DFT results

Crystal; Symmetry; System; experimental value; Theory; Result
tetragonal Mo₂Al; I4/mmm, No. 139; -; -; r2SCAN; "lattice constant a 3.224 Å; lattice constant c 8.919 Å; density 7.844 g/cm³; mean distance to the nearest neighbour 2.675 Å"
orthorhombic Sc₃Se₂S; Immm, No. 71; uniaxial strain ∥ [001]: +2%; -; r2SCAN; "lattice constant a 3.767 Å; lattice constant b 5.329 Å; lattice constant c 11.77 Å; density 4.569 g/cm³; mean distance to the nearest neighbour 2.607 Å; shortest distance from Se to its first shell of neighbours 2.683 Å"
wurtzite MgSe; P63mc; +1% biaxial strain in the (0001) plane; "unstrained MgSe (hexagonal, P63mc): a = 4.145, c = 6.723 Å; unstrained MgSe (rock salt, Fm-3m): density 4.21 g/cm³"; r2SCAN; "lattice constant a 4.265 Å; lattice constant c 6.751 Å; density 3.226 g/cm³; mean distance to the nearest neighbour 2.584 Å; shortest distance from Se to its first shell of neighbours 2.584 Å; longest distance from Se to its first shell of neighbours 2.586 Å"
NaBa4CuC2O10; I-42m; at 6 GPa; -; r2SCAN; "lattice constant a 5.704 Å; lattice constant c 15.06 Å; density 5.558 g/cm³; mean distance to the nearest neighbour 1.792 Å; shortest distance from O to its first shell of neighbours 1.281 Å; longest distance from O to its first shell of neighbours 1.816 Å"